r2SCAN+rVV10 predicts that TmOI [P4/nmm] has a dNN(Tm–O) of 2.20 Å and a dNN(Tm–I) of 3.31 Å.

r2SCAN+rVV10 gives monoclinic Sr6Bi3P [#14] a dNN(Sr–P) of 2.98 Å and a dNN(Sr–Bi) of 3.24 Å.

r²SCAN predicts that monoclinic Pm2MgTiO6 [#14] has a dNN(Ti–O) of 1.95 Å, a dNN(Mg–O) of 2.06 Å and a dNN(Pm–O) of 2.33 Å.

r2SCAN+rVV10 predicts that triclinic C2H12Cl4N6Zn [#2] has a dNN(N–H) of 1.01 Å, a dNN(C–N) of 1.33 Å and a dNN(Zn–Cl) of 2.25 Å.

r2SCAN+U gives triclinic Ba2MgFe2B2P4O18 [#1] a dNN(B–O) of 1.39 Å, a dNN(P–O) of 1.50 Å, a dNN(Fe–O) of 1.93 Å, a dNN(Mg–O) of 1.97 Å and a dNN(Ba–O) of 2.71 Å.

r²SCAN predicts that Mg3Ag2Zn5 [P-1] has a shortest Zn–Zn bond length of 2.51 Å, a dNN(Ag–Zn) of 2.67 Å and a dNN(Mg–Zn) of 2.76 Å.

r²SCAN predicts that Rh2Zn5Ga [Pbam] has a dNN(Rh–Ga) of 2.51 Å and a shortest Zn–Zn bond length of 2.61 Å.

r2SCAN+rVV10 gives cubic Cs4Pa3USe12 [#229] a dNN(U–Se) of 2.73 Å, a dNN(Pa–Se) of 2.74 Å and a dNN(Cs–Se) of 3.88 Å.

r²SCAN predicts that Y6Ir5Ag [Immm] has a dNN(Y–Ir) of 2.95 Å and a dNN(Y–Ag) of 3.01 Å.

r2SCAN+U gives rhombohedral Tl2CaCoF6 [#166] a dNN(Co–F) of 2.05 Å, a dNN(Ca–F) of 2.23 Å and a dNN(Tl–F) of 2.97 Å.

r²SCAN predicts that orthorhombic La12Co5Sn [#71] has a dNN(La–Co) of 2.51 Å and a dNN(La–Sn) of 3.54 Å.

r²SCAN predicts that HfTiCu [I4mm] has a dNN(Ti–Cu) of 2.65 Å and a dNN(Hf–Cu) of 2.86 Å.

r²SCAN predicts that Li4RaB2N4 [C2/c] has a dNN(B–N) of 1.33 Å, a dNN(Li–N) of 2.01 Å and a dNN(Ra–N) of 2.97 Å.

r²SCAN gives monoclinic Cu5Ga [#12] a shortest Cu–Cu bond length of 2.52 Å and a dNN(Cu–Ga) of 2.55 Å.

r²SCAN predicts that rhombohedral Ba3Sr2In2 [#166] has a dNN(Sr–In) of 3.46 Å, a dNN(Ba–In) of 3.69 Å and a dNN(Ba–Sr) of 3.84 Å.

r²SCAN gives monoclinic TiTa2S4 [#12] a dNN(Ta–S) of 2.45 Å and a dNN(Ti–S) of 2.46 Å.